Simulation summary

formula & space group & case & functional & result \\
\hline
HgGeBi$_2$ & I$\bar{4}$2d & uniaxially strained by +1.6% along [110], zero transverse strain & GGA-PBEsol & density of states N(E) averaged over approximately E$_F$ ± 0.2 eV 0.197 states/eV per atom; E$_{strain}$ 1.571 meV/atom; applied uniaxial stress (σ > 0 for tension) 0.974 GPa \\
Sb$_2$AsSe$_2$ & C2/m & - & SOGGA & density of states N(E) averaged over approximately E$_F$ ± 0.2 eV 0.042 states/eV per atom \\
Mn2Pd3Au3 & Pmmm & - & LDA & density of states N(E) averaged over approximately E$_F$ ± 0.2 eV 0.208 states/eV per atom; spin polarization around the Fermi energy 60.57 %; maximum spin magnetic moment on a single atom 3.872 μB \\
Au$_3$Pd intermetallic & I4/mmm & - & MS1 & density of states N(E) averaged over approximately E$_F$ ± 0.2 eV 0.325 states/eV per atom; average electron speed at the Fermi level 9.309 10⁵ m/s \\